Q: What does DFT (PBEsol) give for C3GeSi4(010) [Cm] (6.4 Å film)?
A: The electron affinity χ is 4.37 eV.

Q: What does DFT (PBEsol) give for an In_Cd center (site 2 of 3) in Cd5Se6Zn [R3] (1 in 10)?
A: The energy of substitution is 0.84 eV.